First-principles data

According to r2SCAN meta-GGA, a Ga atom (bonded to 5 O; 3.89 Å from the defect) at an O vacancy holding one H (charge -1; as H on metal; the missing O was bonded to 1 In and 3 Zn; nearest metals In at 1.4 Å, Zn at 2.2 Å, Zn at 2.4 Å, Zn at 3.0 Å and In at 3.2 Å) in InGaZnO4 in the amorphous phase (remark: such values missed their lab check; a learned potential made the glass; metals trap two of the electrons, and in HSE06 such forms are almost never as stable as charge +1; includes a lasting rearrangement of the glass) has a C_Q(⁷¹Ga) of 9.7 MHz and an EFG tensor asymmetry of 0.61. At the r2SCAN meta-GGA level, a Ga atom (bonded to 4 O; 3.29 Å from the defect) at an O vacancy holding one H (charge -1; as H on metal; the missing O was bonded to 2 In and 1 Ga; nearest metals Ga at 1.8 Å, In at 1.8 Å, In at 2.0 Å, Ga at 3.2 Å and Ga at 3.2 Å) in amorphous In-Ga-Zn-O (In:Ga:Zn = 1:3:2) (remark: such values missed their lab check; a learned potential made the glass; it may ionize in a larger cell; metals trap two of the electrons, and in HSE06 such forms are almost never as stable as charge +1) shows a C_Q(⁷¹Ga) of 22.5 MHz and an EFG tensor asymmetry of 0.39. According to r2SCAN meta-GGA, a Ga atom (neighbours O at 1.85, 1.86 and 1.92 Å; H at 1.57 Å; nearest metal In at 3.15 Å; 1.57 Å from the defect) at an O vacancy holding one H (charge +1; as H on metal; the missing O was bonded to 2 In and 1 Ga; nearest metals Ga at 1.8 Å, In at 2.6 Å, In at 2.6 Å, Ga at 2.9 Å and In at 3.6 Å) in amorphous indium-gallium oxide (3:1 In:Ga) (remark: such values missed their lab check; a learned potential made the glass) has a C_Q(⁷¹Ga) of -19.7 MHz and an EFG tensor asymmetry of 0.82. According to r2SCAN meta-GGA, a Ga atom (bonded to 4 O; 3.94 Å from the defect) at an O vacancy holding one H (charge +1; as H on metal; the missing O was bonded to 3 Ga; nearest metals Ga at 1.8 Å, Ga at 2.0 Å, Ga at 2.9 Å, Ga at 3.0 Å and Ga at 3.4 Å) in Ga2O3 in the amorphous phase (remark: such values missed their lab check; a learned potential made the glass) has a C_Q(⁷¹Ga) of 24.6 MHz and an EFG tensor asymmetry of 0.24. According to LAK on r2SCAN geometries, a Ga atom (bonded to 4 O; 3.14 Å from the defect) at interstitial H (charge +1; as a hydroxyl; nearest metals Zn at 2.4 Å, Zn at 2.5 Å, Zn at 2.7 Å, Ga at 3.1 Å and Ga at 3.1 Å) in amorphous In-Ga-Zn-O (In:Ga:Zn = 1:2:1) (remark: such values missed their lab check; a learned potential made the glass) has a C_Q(⁷¹Ga) of 35.0 MHz. According to HSE06 on r2SCAN geometries, a Ga atom (bonded to 5 O; 3.50 Å from the defect) at an O vacancy (charge 0; the missing O was bonded to 2 In and 2 Ga; nearest metals In at 1.9 Å, Ga at 2.2 Å, In at 2.3 Å, Ga at 2.4 Å and In at 2.9 Å) in amorphous In-Ga-Zn-O (In:Ga:Zn = 3:2:1) (remark: such values missed their lab check; a learned potential made the glass) has a C_Q(⁷¹Ga) of 17.1 MHz. At the r2SCAN meta-GGA level, a Ga atom (bonded to 4 O; 3.25 Å from the defect) at an O vacancy holding two H (charge 0; as two H on metals; the missing O was bonded to 3 Ga; nearest metals Ga at 1.8 Å, Ga at 2.0 Å, Ga at 2.4 Å, Ga at 2.8 Å and Zn at 3.2 Å) in amorphous In-Ga-Zn-O (In:Ga:Zn = 1:4:1) (remark: such values missed their lab check; a learned potential made the glass; the sign means little, as η is near 1) shows a C_Q(⁷¹Ga) of -23.1 MHz and an EFG tensor asymmetry of 0.91.